First-principles data

- Sr2CaO3 (P-3m1), -1% biaxial strain in the (0001) plane: GW (G0W0 from HSE06) calculated energy gap 5.7 eV
- tetragonal BeC2 (P42/mnm): evGW@r²SCAN calculated energy gap 3.5 eV
- delafossite CuInO2 (R-3m): HISS calculated energy gap 2.7 eV
- monoclinic TiGeP2O (Cc): hybrid DFT (HSE06) calculated energy gap 1.4 eV
- tetragonal Ag2Cu2TiTe4 (I-42m), +1.5% biaxial strain in the (001) plane: r²SCAN0 calculated energy gap 2.4 eV
- Pt2Mo-type VNi2 (Immm), -0.8% biaxial strain in the (010) plane: HSE12s calculated energy gap 0.0 eV
- tetragonal BaSrSb (P4/nmm): HSE12s+SOC calculated energy gap 0.0 eV
- orthorhombic TeO2 (Fdd2), +4.5% shear strain between [100] and [010]: hybrid DFT (HSE06) calculated energy gap 4.4 eV; vs experimental value: unstrained TeO2 (amorphous): optical gap = 3.37 eV